{"compound": "amorphous gallium-zinc oxide (5:1 Ga:Zn)", "system": "O atom (neighbours Ga at 1.82 Å (which has 4 O), Ga at 1.84 Å (4 O), Zn at 1.99 Å (4 O)), melt-quench model no. 5, without defects, 1 eV smearing, energy calibration from the experimental ZnO peak position", "method": "LAK with a full core hole on r²SCAN geometries", "remark": "not checked against measurements; a learned potential made the glass", "σ_peak (O K-edge absorption, 1st of 3 peaks) [Mb]": 1.19, "O K-edge XAS peak cross-section (peak 2 of 3) [Mb]": 0.44, "O K-edge XAS peak height (absolute cross section, 3rd of 3 peaks) [Mb]": 0.40}
{"compound": "parallel bilayer of CdI2-type ZnBr2 on ZrSe2 sliding from AbC AbC to AbC BcA stacking", "system": "stacking notation starts at the bottom, capitals mark anions, common in-plane lattice imposed on the layers", "method": "r²SCAN+rVV10", "remark": "not checked against measurements; rough, as the fitted sliding curve is poor", "sliding barrier relative to AbC AbC stacking [meV per unit cell]": 17.71, "sliding energy barrier per unit area, starting from AbC AbC stacking [meV Å⁻²]": 1.443, "sliding energy barrier from AbC BcA stacking [meV per unit cell]": 7.90}
{"compound": "a-InGaZnO4 surface at a coverage of 6.9 OH/nm²", "system": "band of the twist of SiH2 bonded to two O (one mode per cell) at the reacting site after the step O-SiH3* + H2O → O-SiH2(OH)* + H2 (earlier: SiH3(NiPr2) binds at O-H and loses NiPr2 as HNiPr2), 1.2 nm² surface cell", "method": "DFT (PBEsol)", "remark": "not checked against measurements; one small patch, and a learned potential made the glass; the product may have lower forms", "IR band intensity per simulation cell (electric field along the surface normal) [km/mol]": 12}
{"compound": "gaseous Se(NH2)(OtBu)", "system": "name: amido(tert-butoxo)selenium", "method": "ωB97M-V//ωB97X-D3(BJ)", "remark": "not checked against measurements; spin-contaminated", "vertical electron detachment energy of the anion [eV]": 2.15}